At the r2SCAN meta-GGA level, As1 Nb1 O6 Sr1 (P312) shows an in-plane (ab) electron effective mass of 0.59 mₑ and an effective electron mass in the c direction of 2.5 mₑ.
According to r2SCAN meta-GGA, Au2 Pt4 Si7 (C2/m) has an imaginary part of the dielectric constant due to interband transitions at 0.5 eV of 41, an imaginary part of the dielectric constant due to interband transitions at 0.75 eV of 34, an imaginary part of the dielectric constant due to interband transitions at 1 eV of 22, an imaginary part of the dielectric constant due to interband transitions at 1.25 eV of 24, an imaginary part of the dielectric constant due to interband transitions at 1.5 eV of 26 and an imaginary part of the dielectric constant due to interband transitions at 2 eV of 20.